Calculated properties

* monoclinic Se6 Sn2 Te1(10-1) surface (C2/m, monoclinic), terminated by Se over a half layer of Se, Te, a half layer of Se and Sn, from the bulk band edges: HSE06 ionization energy 5.86 eV
* BiAlO3 (R3m), neutral Bi vacancy, Bi-rich: r2SCAN (remark: Another defect let the crystal relax to a form that is 3 meV per atom lower, so the crystal is unstable at 0 K, and these numbers are for the undistorted form) defect formation energy 6.64 eV
* monoclinic Al1 Cu2 Ga1 S2 Se2 (C2, monoclinic), substitutional silicon on the gallium site (Si<sub>Ga</sub>), in the growth limit that most favours this defect: r2SCAN with HSE06 band edges (remark: further charges may be stable) formation energy with Fermi level in mid gap 0.63 eV
* Sr2Zn4Ga3Sn (P-4m2), (112) surface, ending in Ga over Zn: r2SCAN surface energy 0.79 J/m2
* monoclinic Bi1 K1 P2 S6(001) surface (P2<sub>1</sub>, monoclinic), terminated by a half layer of K over S: r2SCAN outer atoms move out from slab middle (K) -0.43 Å
* cubic YAG (Y<sub>3</sub>Al<sub>5</sub>O<sub>12</sub>) (Ia-3d, cubic), interstitial indium (In<sub>i</sub>) diffusion, garnet, 1+ charge state: r2SCAN migration barrier (in all three dimensions) 0.43 eV
* alpha-silicon nitride (P31c, trigonal), substitutional strontium on the silicon site (Sr<sub>Si</sub>), 6c position, (x, y, z) = (0.08, 0.51, 0): r2SCAN with HSE06 band edges unpaired electrons (charge +3) 1, unpaired electrons (charge +2) 0.00, unpaired electrons (charge -1) 1, unpaired electrons (charge -2) 0.00
* monoclinic Ca1 O21 P6 Ta2 (C2/m, monoclinic), oxygen self-interstitial (O<sub>i</sub>), in the growth limit that most favours this defect: r2SCAN with HSE06 band edges formation energy with Fermi level at valence band top (charge +2) 0.47 eV, formation energy with Fermi level at valence band top (charge +1) 0.24 eV, formation energy with Fermi level at valence band top (charge 0) 2.02 eV, formation energy with Fermi level at valence band top (charge -2) 7.75 eV
* monoclinic Ga2 Ge2 O8 Sr1 (P2<sub>1</sub>/c, monoclinic), substitutional silicon on the gallium site (Si<sub>Ga</sub>), Wyckoff position 4e (0.07, 0.69, 0.05), at the chemical potential limit most favorable to the defect: r2SCAN with HSE06 band edges formation energy with Fermi level at valence band top (charge +1) -3.40 eV, formation energy with Fermi level at valence band top (charge -1) 6.27 eV
* orthorhombic Fe2 Mg3 O7(100) surface (Cmc2<sub>1</sub>, orthorhombic), terminated by O over Fe, O and Mg, from the bulk band edges: r2SCAN+U ionization energy 6.69 eV
* tetragonal Lu1 Sb1 Zr1(101) surface (I4/mmm, tetragonal), terminated by Lu over Zr: r2SCAN work function 3.50 eV
* 4H-SiC (P63mc), P on Si's site next to vanadium (V, which isn't a vacancy) on Si's site: HSE06 (remark: shallow levels aren't counted) highest stable charge 2 e, lowest stable charge 0 e
* rhombohedral Ag3 S1 Se3 V1 (R3m, rhombohedral), sulfur self-interstitial (S<sub>i</sub>): HSE06 (remark: further charges may be stable) transition level above valence band (0/-1) 0.57 eV, transition level below conduction band (0/-1) 0.98 eV
* perovskite-type TmRh₃B, (110)-oriented surface, terminated by TmRhB over 2 Rh: r2SCAN work function 3.56 eV
* Co2Ni3Cu (P4/mmm), (101) surface, ending in CoNi over NiCu: r2SCAN surface energy 2.40 J/m2
* orthorhombic Cr1 Mn1 V6(001) surface (Amm2, orthorhombic), terminated by V<sub>2</sub>Mn over V: r2SCAN work function 4.49 eV
* LaNi2Ge2 (I4/mmm), (101) surface, ending in half a plane of La over Ni: r2SCAN tensile surface stress averaged over directions 0.7 N/m
* Ag3NbS4 (P-43m), W on Nb's site, in the growth that favours it most: r2SCAN+rVV10 with HSE06 band edges formation energy with Fermi level at valence band top (charge +1) 0.38 eV, formation energy with Fermi level at valence band top (charge 0) 1.66 eV, formation energy with Fermi level at valence band top (charge -1) 3.95 eV
* La8Cu3O16 (P1), (010) surface, ending in 2 O over La, from the bulk band edges: HSE06 electron affinity 4.13 eV
* Ag2BeSnSe4 (I-42m), Eu on Ag's site, in the growth that favours it most: r2SCAN+rVV10 with HSE06 band edges (remark: further charges may be stable) formation energy with Fermi level at valence band top (charge +1) 1.01 eV
* HgBeSe2 (I-42d), Al on Be's site: HSE06 transition level above valence band (+1/0) 1.86 eV, transition level below conduction band (+1/0) 0.00 eV
* hexagonal Bi2 Rh1 Zr6(10-10) surface (P-62m, hexagonal), terminated by Zr over Bi: r2SCAN outer atoms move out from slab middle (Zr) -0.37 Å
* cubic F6 Ga1 K2 Li1 (Fm-3m, cubic), potassium-on-lithium antisite (K<sub>Li</sub>): r2SCAN with HSE06 band edges (remark: further charges may be stable) unpaired electrons (charge +1) 1, unpaired electrons (charge 0) 0.00
* tetragonal In2 Sb4 Sn1 Zn1(001) surface (I-42m, tetragonal), terminated by a half layer of Sb over 2 In, from the bulk band edges: r2SCAN+rVV10 ionization energy 4.60 eV